{"compound": "BeAg₂SiTe₄", "space_group": "I4̄", "method": "r2SCAN", "orientationally averaged effective hole mass (harmonic average) [m0]": 0.273}
{"compound": "CsIrS2", "space_group": "R3m", "method": "r2SCAN", "orientationally averaged effective hole mass (harmonic average) [m0]": 0.933}
{"compound": "Mg2Cd3STe4", "space_group": "R3m", "method": "AM05", "orientationally averaged effective hole mass (harmonic average) [m0]": 0.271}
{"compound": "Rb₄BeP₂", "space_group": "R3̄m", "method": "r2SCAN", "orientationally averaged effective hole mass (harmonic average) [m0]": 1.980}
{"compound": "LuSbO4", "space_group": "P2/c", "method": "MGGAC", "remark": "doubtful", "orientationally averaged effective hole mass (harmonic average) [m0]": 1.764}
{"compound": "RbMgP", "space_group": "P4/nmm", "method": "SCAN+rVV10", "orientationally averaged effective hole mass (harmonic average) [m0]": 0.754}
{"compound": "Cd₂Hg₂ZnS₅", "space_group": "Imm2", "method": "r2SCAN", "orientationally averaged effective hole mass (harmonic average) [m0]": 0.282}
{"compound": "PbZn₃Te₂Se₂", "space_group": "Cmm2", "method": "OFR2", "orientationally averaged effective hole mass (harmonic average) [m0]": 0.672}